DFT results

1. Al$_3$Ru$_2$ [I4/mmm], vacancy-mediated migration of Hf, starting from Hf on Ru's site and a vacancy of Ru, whose lowest pair has Hf moved to Al's site: optB86b-vdW on r2SCAN geometries (remark: not checked against measurements; the host rearranges differently round the pair and the lone vacancy) impurity–vacancy binding energy (positive if attractive) 0.27 eV
2. NbB$_2$ [P6/mmm], vacancy-mediated migration of Os, on Nb's site, paired with a vacancy of Nb: PBEsol on r2SCAN geometries (remark: not checked against measurements) impurity–vacancy binding energy (positive if attractive) 0.10 eV
3. RhSi [Pnma], Pt migration by the vacancy mechanism, on Rh's site, paired with a vacancy of Rh, axes b < a < c: optB86b-vdW on r2SCAN geometries (remark: not checked against measurements) impurity–vacancy binding energy (positive if attractive) 0.17 eV
4. CoSi2 [Fm-3m], Hf migration by the vacancy mechanism, starting from Hf on Co's site and a vacancy of Co, whose lowest pair has Hf moved to Si's site: r2SCAN (remark: not checked against measurements; a structure wasn't relaxed in its final electronic state; the host rearranges differently round the pair and the lone vacancy) impurity–vacancy binding energy (positive if attractive) 1.33 eV
5. ZrC [Fm-3m], vacancy-mediated migration of Ir, on Zr's site, paired with a vacancy of Zr: RPBE on r2SCAN geometries (remark: not checked against measurements) impurity–vacancy binding energy (positive if attractive) 2.31 eV
6. Al$_2$Pt [Fm-3m], vacancy-mediated migration of In, on Al's site, paired with a vacancy of Al: PBEsol on r2SCAN geometries (remark: not checked against measurements) impurity–vacancy binding energy (positive if attractive) 0.18 eV
7. IrO$_2$ [P4$_2$/mnm], vacancy-mediated migration of Mo, on Ir's site, paired with a vacancy of Ir: r2SCAN (remark: not checked against measurements) impurity–vacancy binding energy (positive if attractive) 1.58 eV
8. MoN [Pnma], vacancy-mediated migration of Zr, on Mo's site, paired with a vacancy of Mo, axes b < c < a: r2SCAN (remark: not checked against measurements; the perfect host can distort, which makes this less sure; a structure wasn't relaxed in its final electronic state) impurity–vacancy binding energy (positive if attractive) 0.66 eV